At the HSE06+D3(BJ)//r²SCAN+rVV10 level, a 6-atom Mo cluster on bare β-Si3N4(0001) (lowest form found, unreacted with the surface) (remark: the same calculation in r2SCAN+rVV10 missed its lab check; includes a change of depth between the clusters; the program warned about an electronic state; the surface is metastable, as it has a lower form; the flat form isn't level) shows a splitting energy into 4-atom + 2-atom adsorbed clusters of -1.21 eV. At the GGA-PBEsol level, a 6-atom Bi cluster on W(110), with half a layer of O in threefold hollows (2×1) (lowest form found, unreacted with the surface) (remark: the same calculation in r2SCAN+rVV10 missed its lab check; a larger cell may hold a lower, longer shape; the flat form isn't level) shows a splitting energy into 4-atom + 2-atom adsorbed clusters of 0.02 eV.